{"formula": "Cd4Cu2La3", "sg": "C2/m", "case": "on the lattice of La3Cu2Zn4", "xc": "r2SCAN", "calculated band gap [eV]": 0.00}
{"formula": "Mn6O", "sg": "P-31m", "xc": "vdW-DF-cx", "average DOS within approximately ±0.2 eV of the Fermi level [states/eV per atom]": 1.139}
{"formula": "Zn3AuSr4", "sg": "Pmm2", "xc": "HSE12", "V/N [Å3/atom]": 32.1}
{"formula": "Nb2Ga3", "sg": "P-1", "xc": "PET-MAD-S 1.6 (machine-learned potential)", "lowest zone-centre optic mode frequency (negative when imaginary) [cm⁻¹]": 37.77}
{"formula": "Ru6Co", "sg": "R-3m", "case": "at 1.5 GPa", "xc": "MS-B86bl", "average DOS within approximately ±0.2 eV of the Fermi level [states/eV per atom]": 1.207, "spin polarization P close to the Fermi level [%]": 17.51, "largest on-site spin moment [μ_B]": 1.443}
{"formula": "CoNb15", "sg": "Cmmm", "case": "+0.8% uniaxial strain along [010]", "xc": "PBEsol", "average DOS within approximately ±0.4 eV of the Fermi level [states/eV per atom]": 1.158, "elastic strain energy [meV per atom]": 0.359, "applied uniaxial stress (σ > 0 for tension) [GPa]": 0.842}
{"formula": "AlCo8", "sg": "I4/mmm", "case": "spins ferromagnetic", "xc": "mBEEF", "remark": "doubtful: it includes the strain energy of another functional's geometry", "formation enthalpy [eV atom⁻¹]": -0.19}
{"formula": "TaAg2LiSe4", "sg": "I-4", "case": "-1.5% uniaxial strain along [100]", "xc": "SCAN0", "calculated E_g^dir [eV]": 3.406}
{"formula": "FeTa5", "sg": "Cmmm", "case": "spins alternating (010) planes", "xc": "r2SCAN", "magnetic moment per atom [μ_B/atom]": 0.00}
{"formula": "Pd2C", "sg": "I4/mcm", "xc": "PBEsol+SOC", "average DOS within approximately ±0.2 eV of the Fermi level [states/eV per atom]": 0.533}
{"formula": "hafnium disulphide", "sg": "Pnma", "experiment": "HfS2 (P-3m1): band gap = 1.96 eV", "xc": "r2SCAN", "calculated band gap [eV]": 0.92}
{"formula": "Pb2ZnF6", "sg": "I4/mmm", "xc": "LDA", "conduction-band effective mass [mₑ]": 0.98}